Al3Ga4AgBa2 (space group No. 115)
functional: DFT (r2SCAN)
unscreened Drude ħω_p: 4.16 eV
minimum Drude plasma frequency over polarization directions: 3.15 eV
position of the lowest plasmon resonance: 11.81 eV
solar absorptivity of the opaque material: 40 %
visible light transmittance of a 10 nm film: 19 %
hyperbolic bandwidth: 0.00 eV